* monoclinic LaZnSi2 [P21/m], +1.5% uniaxial strain along [100], other dimensions held: DFT (r2SCAN) average nearest-neighbor distance 2.628 Å, shortest center-to-vertex distance in the Zn coordination polyhedron 2.424 Å, d_max from Zn to its first coordination shell 2.554 Å
* AuCu5 [P21/m], on the lattice of AuZn5: DFT (r2SCAN) average nearest-neighbor distance 2.615 Å, average Cu-site bond length (12 nearest neighbors) 2.765 Å
* cubic NaCaTlGe [F-43m], on the lattice of NaCaTlSn: DFT (r2SCAN) average nearest-neighbor distance 3.301 Å, average Ge-site bond length (8 nearest neighbors) 3.301 Å
* monoclinic Y4Hf3Si3O18 [Cm], on the lattice of Y4Hf3Ti3O18: DFT (r2SCAN) average nearest-neighbor distance 1.895 Å, average Si-site bond length (6 nearest neighbors) 1.929 Å
* monoclinic Fe2NiPdTe8 [C2/m], on the lattice of Fe2PdPtTe8: DFT-PBEsol average nearest-neighbor distance 2.554 Å, average Ni-site bond length (6 nearest neighbors) 2.596 Å
* Li2Ba2SbBi [P-6m2], +1.5% shear strain between [0001] and [11-20]: hybrid DFT (HSE06) average nearest-neighbor distance 3.114 Å, shortest center-to-vertex distance in the Ba coordination polyhedron 3.627 Å, d_max from Ba to its first coordination shell 3.707 Å
* cubic BaZrIrAl [F-43m]: DFT (r2SCAN) average nearest-neighbor distance 2.994 Å, cell parameter a 6.913 Å, average Ba-site bond length (8 nearest neighbors) 2.994 Å
* AuRhO2 [R-3m], +3.6% shear strain between [1-100] and [0001]: hybrid DFT (HSE06) average nearest-neighbor distance 2.043 Å, shortest center-to-vertex distance in the Au coordination polyhedron 2.058 Å, d_max from Au to its first coordination shell 2.058 Å